Calculated properties

hybrid DFT (HSE06) run on Ag2CdSiTe3Se [P1] finished: calculated minimum direct energy gap = 1.54 eV
hybrid DFT (HSE06) run on CaCoRuO₅ [P1̄] finished: calculated minimum direct energy gap = 2.00 eV
hybrid DFT (HSE06) run on Mg₂CdSe₃ [Cc] finished: calculated minimum direct energy gap = 2.84 eV
hybrid DFT (HSE06) run on PbW₂O₈ [P2/c] finished: calculated minimum direct energy gap = 3.10 eV, ρ = 8.16 g/cm^3, formation energy with respect to competing phases = 125 meV per atom
hybrid DFT (HSE06) run on KCuS [Pnma] finished: calculated minimum direct energy gap = 2.98 eV
HSE06+D3 run on CaUO₂(SeO₃)₂ [P1̄] finished: calculated minimum direct energy gap = 3.82 eV, ρ = 5.25 g/cm^3, formation energy with respect to competing phases = -16 meV per atom
hybrid DFT (HSE06) run on SrSi₂O₅ [C2/c] finished: calculated minimum direct energy gap = 6.38 eV
hybrid DFT (HSE06) run on zinc blende aluminum phosphide [F4̄3m] finished: calculated minimum direct energy gap = 4.16 eV, ρ = 2.34 g/cm^3, formation energy with respect to competing phases = -567 meV per atom; vs measured: smallest direct gap = 3.6 eV (cubic, 4.2 K, at Γ point), density = 2.4 g/cm³ (cubic, 300 K)